First-principles data

Q: What does r2SCAN+rVV10 give for a substrate-free HfO2 film with a thickness of 8 cation layers, cut parallel to the (101) plane of the polar Pca21 crystal (polar c axis, 1 O²⁻ moved from the negative face to the positive face per 1×2 surface supercell of 73 Å²) (remark: not checked against measurements)?
A: The surface energy per unit area (mean of both faces) is 2.17 J m-2, the ΔE_tot w.r.t. the bulk P21/c phase is 660.5 meV per cation, the total energy of the corresponding bulk phase relative to the bulk m-phase (P21/c) is 44.8 meV per cation, the formation energy per surface charge pair, referenced to the bare film (negative values are favorable) is -1.831 eV, the difference in vacuum energy level, positively poled face minus negatively poled face is 0.63 eV and the ionization energy shift with respect to the bare film (referenced to the bulk band edge, average of both faces) is 0.09 eV.

Q: What does r2SCAN on r2SCAN+rVV10 geometries give for a free-standing (010) film of 6 cation layers cut from polar orthorhombic (Pca21) ZrO2 (polar axis c, with 1 NH3 taken up on each face per 27 Å² cell) (remark: not checked against measurements)?
A: The surface energy per unit area (mean of both faces, relative to the crystal and free NH3 at 0 K) is 1.01 J m-2, the relative energy (references: bulk monoclinic P21/c and free NH3, 0 K) is 332.5 meV per cation, the total energy of the corresponding bulk phase relative to the bulk m-phase (P21/c) is 50.0 meV per cation and the adsorption energy per NH3 relative to the bare film (negative if favorable) is -1.421 eV.

Q: What does r2SCAN+rVV10 give for a freestanding Hf0.5Zr0.5O2 membrane with (100) faces and 4 cation layers, derived from the centrosymmetric Pbcn polymorph (hkl relative to a 4.9 Å × 5.7 Å × 5.2 Å cell, alternating Hf and Zr cation planes, unpassivated) (remark: not checked against measurements)?
A: The surface energy per unit area (mean of both faces) is 2.25 J m-2, the ΔE_tot w.r.t. the bulk P21/c phase is 1174.1 meV per cation, the total energy of the corresponding bulk phase relative to the bulk m-phase (P21/c) is 131.9 meV per cation and the magnitude of the vacuum-level offset between the two faces is 0.00 eV.